DFT results

formula	space group	case	theory	remark	result
NbVN	P31m	-	MACE-MPA-0 (machine-learned potential)	-	formation energy from the elements -0.86 eV/atom
ordered Cd0.5Zn0.5S0.75Te0.25	R3m, rhombohedral	ε_biax = -3% in the (0001) plane	SG4	without LO-TO splitting	highest-frequency Γ mode without LO–TO splitting 336 1/cm